{"compound": "gas-phase reaction YCl2(SMe) → YCl2 + SMe", "method": "PBE0-D3(BJ)", "remark": "not checked against measurements", "bond dissociation enthalpy (BDE) at 298 K [kJ mol⁻¹]": 355.7, "reaction entropy change at 298 K, 1 bar [J/(mol K)]": 151}
{"compound": "4H-carborundum", "system": "complex of a substitutional B impurity at the C site and a substitutional O impurity at the C site, 4H polytype, charge 0, spin 1/2, on the hexagonal site of C and the quasi-cubic site of C, about Cs symmetry, nucleus: B with 4 Si at 1.89 to 1.96 Å, part of the defect, 3.16 Å from the atom with the most spin", "method": "DD-PBE0 on HSE06 geometries", "isotropic ¹¹B hyperfine coupling constant [MHz]": -1.32, "b(¹¹B) (A∥ = a + 2b) [MHz]": 0.67, "boron-11 quadrupole coupling constant (QCC) [MHz]": 0.47, "integrated spin magnetization in the atom's Voronoi volume [electrons]": 0.005}